1. 4H-carborundum in No. 186, Be-F pair (Be_Si–F_i), 4H polytype, charge 0, spin 1/2, on the hexagonal site of Si, about Cs symmetry, nucleus: C with 3 Si at 1.84 to 1.85 Å, with the most spin: hybrid DFT (HSE06) A(¹³C) principal value (smallest in magnitude) 12.7 MHz, A(¹³C) principal value (second largest in magnitude) 13.0 MHz, largest-magnitude principal component of the carbon-13 HFC tensor 197 MHz, core-polarization contribution to the ¹³C isotropic hyperfine coupling constant -70.8 MHz
2. C in Fd-3m, Mg on C's site next to O on C's site, charge -1, spin 1/2, about Cs symmetry, nucleus: C with 4 C at 1.53 to 1.54 Å, 3.7 Å from the atom with the most spin, mean of 2 alike: hybrid DFT (HSE06) A(¹³C) principal value (smallest in magnitude) 10.4 MHz, A(¹³C) principal value (second largest in magnitude) 10.6 MHz, largest-magnitude principal component of the carbon-13 HFC tensor 14.9 MHz, core-polarization contribution to the ¹³C isotropic hyperfine coupling constant -0.94 MHz